Compound	Functional	Iridium-carbon distance in the activated complex (bond being broken) [Å]	Magnitude of the imaginary vibrational wavenumber at the saddle point, slab kept rigid [cm⁻¹]	net Bader charge of the adsorbate at the transition state [e]	Zero-point energy correction to the forward activation energy [eV]
surface reaction Ir(CH2CHCH2)(CO)_ads → Ir(CO)_ads + CH2CHCH2_ads over Ir(211)	rev-vdW-DF2	2.27	127	-0.08	-0.01